DFT results

When β-Cu2BaS2 is calculated with DFT-PBEsol, the bulk modulus B is 77 GPa.